Formula; System; Functional; Remark; Lattice constant along the armchair axis [Å]; Lattice constant along the zigzag axis [Å]; Thickness between its outer atomic planes [Å]; Polar displacement of the metals along the armchair axis [Å]; Electrostatic potential step (vacuum above minus below) [V]
SnS-type monolayer of Si2STe (Si and S above, Si and Te below); optimized from a polar starting geometry; PBEsol; "not checked against measurements; another form is lower than the polar one"; 4.169; 3.815; 2.61; 0.390; -0.263